With r2SCAN+rVV10, we obtain for the (001) surface of YbNi4As2 (ytterbium nickel arsenide) [P4_2/mnm, no. 136] (5.5 Å thick film) (remark: doubtful: it includes the strain energy of another functional's geometry) a surface formation energy of 1.9 J m⁻².
With r2SCAN, we obtain for the (11-20) surface of Bi2SbTe [R-3m, no. 166] (11.5 Å thick film) (remark: doubtful: it includes the strain energy of another functional's geometry) a surface formation energy of 0.2 J m⁻².
Calculations on the (11-20) surface of Ni2AuSn4 intermetallic [R-3m, no. 166] (10.5 Å thick film) with HSEsol (remark: doubtful: it includes the strain energy of another functional's geometry) yield a surface formation energy of 1.0 J m⁻².
Calculations on the (100) surface of CeTeCl [P4/nmm, no. 129] (6.6 Å thick film) with MACE-MPA-0 (machine-learned potential) yield a surface formation energy of 0.4 J m⁻².
Calculations on the (010) surface of PtSeTe [P2_1/m, no. 11] (7.8 Å thick film) with PBEsol yield a surface formation energy of 1.0 J m⁻².
With HSE06, we obtain for the (11-20) surface of ordered Zr0.5Ti0.5C [R-3m, no. 166] (6.4 Å thick film) (remark: doubtful: it includes the strain energy of another functional's geometry) a surface formation energy of 3.4 J m⁻².
With r2SCAN, we obtain for the (101) surface of CaNi4Si2 (calcium nickel silicide) [I4/mcm, no. 140] (10.1 Å thick film) (remark: doubtful: the cells may differ in a second way, such as a distortion that only some of them made, so their differences needn't come from the stated change) a surface formation energy of 1.7 J m⁻².
Calculations on the (100) surface of Cs2VOF5 [I4mm, no. 107] (6.2 Å thick film) with AM05 yield a surface formation energy of 0.1 J m⁻².
With rev-vdW-DF2, we obtain for the (110) surface of Ca4YSe5 [I4/mmm] (11.6 Å film) (remark: doubtful: it includes the strain energy of another functional's geometry) a surface formation energy of 0.6 J m⁻².
Calculations on the (11-20) surface of SrNiTeO6 [P312] (10.0 Å film) with SevenNet-0 (machine-learned potential) yield a surface formation energy of 0.8 J m⁻².
Calculations on the (110) surface of cubic elpasolite Cs2KInCl6 (11.5 Å thick film) with PET-OMat-S (machine-learned potential) yield a surface formation energy of 0.2 J m⁻².
Calculations on the (10-11) surface of MgNi2In4 intermetallic [R-3m, no. 166] (11.1 Å thick film) with r2SCAN yield a surface formation energy of 0.9 J m⁻².